{"compound": "trigonal BInSb₂", "space_group": "P3m1", "system": "at a pressure of 4.5 GPa", "method": "GGA-PBEsol", "volume change [%]": -7.113}
{"compound": "tetragonal GaSeTeTl", "space_group": "P4mm", "system": "at a pressure of 4 GPa", "method": "GGA-PBEsol", "V/N [Å3/atom]": 22.9}
{"compound": "tetragonal HfO₈Si₂Sn", "space_group": "I4̄m2", "method": "GGA-PBE", "remark": "doubtful", "reciprocal of the direction-averaged inverse hole effective mass [m_e]": 2.349}
{"compound": "orthorhombic MoO₅Si", "space_group": "Amm2", "method": "DFT-LDA", "remark": "doubtful: it includes the strain energy of another functional's geometry", "enthalpy of formation [eV per atom]": -2.38}
{"compound": "monoclinic AlInN₈Sc₆", "space_group": "P2/m", "system": "+0.5% uniaxial strain parallel to [010]", "method": "PET-OMAD-S (machine-learned potential)", "energy relative to the unstrained structure [meV/atom]": 0.300, "uniaxial stress (+ tensile, − compressive) [GPa]": 1.748}
{"compound": "PtNi3Cu2Al4", "space_group": "P3m1", "system": "+0.5% biaxial strain in the (10-10) plane", "method": "PET-OMat-S (machine-learned potential)", "energy relative to the unstrained structure [meV/atom]": 0.427, "direction-averaged in-plane stress σ_ip (positive for tension) [GPa]": 0.987}
{"compound": "monoclinic FeO₆V₂", "space_group": "C2/m", "method": "GGA-PBEsol", "crystal density [g/cc]": 3.713, "average nearest-neighbour interatomic distance [Å]": 1.734, "lattice constant a [Å]": 9.899, "unit-cell parameter b [Å]": 3.261, "c [Å]": 7.030, "lattice parameter β (conventional cell) [deg]": 90.88}
{"compound": "monoclinic Ge₃Si₃Sn₂", "space_group": "Cm", "method": "MACE-MPA-0 (machine-learned potential)", "Hill-averaged shear modulus G_H [GPa]": 29.33, "aggregate Young's modulus Y (VRH) [GPa]": 76.48, "polycrystalline Poisson's ratio ν (Hill average)": 0.304, "empirically estimated Vickers hardness [GPa]": 4.429, "v_L (polycrystal) [km s⁻¹]": 4.793, "polycrystalline shear wave velocity [km s⁻¹]": 2.545}
{"compound": "monoclinic Al₂N₃Y", "space_group": "Cm", "method": "HSE06@PBE", "theoretical smallest direct gap [eV]": 3.902}
{"compound": "epsilon-indium monoselenide", "space_group": "P6̄m2", "method": "PET-MAD-S 1.6+D3(BJ) (machine-learned potential)", "V/N [Å3/atom]": 29.3}
{"compound": "monoclinic CN₂NbRu₂", "space_group": "Pm", "method": "GGA-PBEsol", "electronic density of states near the Fermi level (within about 0.2 eV) [states/eV per atom]": 0.697}
{"compound": "rhombohedral AlInN₂", "space_group": "R3m", "system": "+1.6% uniaxial strain parallel to [0001]", "method": "PBE+D3", "reciprocal of the direction-averaged inverse hole effective mass [m_e]": 0.267, "energy relative to the unstrained structure [meV/atom]": 3.111, "uniaxial stress (+ tensile, − compressive) [GPa]": 4.756}
{"compound": "ilmenite-type zinc metagermanate", "space_group": "R3̄", "method": "GGA-PBE", "V/N [Å3/atom]": 10.3}
{"compound": "TaVSe5", "space_group": "I4mm", "system": "at 1.5 GPa", "method": "GGA-PBEsol", "lattice constant a [Å]": 6.562, "c [Å]": 11.36, "crystal density [g/cc]": 4.254, "average nearest-neighbour interatomic distance [Å]": 2.309, "minimum first-shell coordination distance d_min of Ta [Å]": 2.337, "longest Ta bond length in the first coordination shell [Å]": 2.437}
{"compound": "trigonal S₂Se₂SnZr", "space_group": "P3m1", "method": "GGA-PBE", "m_e* [m_e]": 0.45}
{"compound": "rhombohedral Cu₂NiS₈Ti₃", "space_group": "R3̄m", "method": "GGA-PBE", "V/N [Å3/atom]": 17.6}
{"compound": "tetragonal Pb₃SeSnTe₃", "space_group": "P4/mmm", "system": "+1% uniaxial strain parallel to [110]", "method": "SCAN", "energy relative to the unstrained structure [meV/atom]": 1.131, "uniaxial stress (+ tensile, − compressive) [GPa]": 1.135}
{"compound": "marcasite-type osmium diphosphide", "system": "-1% uniaxial strain parallel to [100]", "method": "GGA-PBEsol", "lowest optical phonon frequency at Γ (imaginary shown as negative) [cm^-1]": 156.6}
{"compound": "triclinic Al₂InSb₃", "space_group": "P1", "system": "+4.5% uniaxial strain parallel to [001]", "method": "r2SCAN0", "theoretical smallest direct gap [eV]": 2.082}
{"compound": "rhombohedral AlCTaTi", "space_group": "R3m", "system": "-1.5% uniaxial strain parallel to [112̄0]", "method": "GGA-PBE", "V/N [Å3/atom]": 14.2}
{"compound": "TiGeSi", "space_group": "P2", "system": "at 8 GPa", "method": "r²SCAN", "theoretical VBM–CBM gap [eV]": 0.00}
{"compound": "orthorhombic C₄Ta₃Zr", "space_group": "Pmmm", "method": "optB88-vdW", "V/N [Å3/atom]": 11.5}
{"compound": "monoclinic Ge₂O₈SiZr", "space_group": "C2/m", "method": "DFT-LDA", "m_e* [m_e]": 0.43}
{"compound": "tetragonal NbO₄Ti", "space_group": "I4̄m2", "system": "+1.6% uniaxial strain parallel to [110]", "method": "HSE", "magnetic moment per atom [μB/atom]": 0.16}